orthorhombic CuInSeS (No. 24)
functional: r2SCAN
EFG V_zz (Cu): -1.74 ×10²¹ V/m²
asymmetry parameter η of the Cu EFG tensor: 0.79
abs(C_Q) for Cu: 9.25 MHz
highest pure quadrupole resonance frequency of copper: 5.08 MHz
EFG V_zz (In): -1.27 ×10²¹ V/m²
asymmetry parameter η of the In EFG tensor: 0.50

orthorhombic YNi₅Ga₇ (No. 44)
functional: r2SCAN
d_NN(Ni–Ga): 2.41 Å
minimum Ga–Ga interatomic distance: 2.56 Å
d_NN(Y–Ga): 2.83 Å